Sc₂Sn₂Te₅ in P3̄m1 by r²SCAN+rVV10 -> computed smallest direct gap 0.587 eV
Ga₂Sc₂La in I4/mmm by PET-OMat-S (machine-learned potential) -> elastic constant C44 40.20 GPa, Poisson's ratio (Hill average) 0.274, longitudinal speed of sound in a polycrystal 4.564 km/s, transverse speed of sound in a polycrystal 2.548 km/s, elastic Debye temperature 291.4 K
La2Ag2SiSn in P3m1 by r²SCAN -> density of states within about 0.2 eV of the Fermi level 0.200 states/eV per atom
Ag₃Na₃Sb₂ in R3̄m, +1% uniaxial deformation along [0001] by r²SCAN -> volume 26.0 Å³ per atom
Sn₂Ge₂STe₃ in R3m, under biaxial strain of -1.5% in the (0001) plane by GGA-PBEsol -> energy relative to the unstrained cell 3.263 meV/atom, mean in-plane stress, positive in tension -1.316 GPa
W₂NbHfC₄ in Cmmm by HSE -> density of states within about 0.2 eV of the Fermi level 0.319 states/eV per atom
SnCu₃Ca₂ in R3̄m by GGA-PBEsol -> elastic constant C33 122.7 GPa, elastic constant C44 32.67 GPa, Drude plasma energy (mean over directions) 4.806 eV, Drude plasma energy (in the basal plane) 4.360 eV, Drude plasma energy (along c) 5.592 eV, resistivity times mean free path, ρλ (mean over directions) 14.02 10⁻¹⁶ Ω m²
In₂Se₂BrI in Cm by SCAN+rVV10 -> hole mass (harmonic mean over directions) 0.557 m_e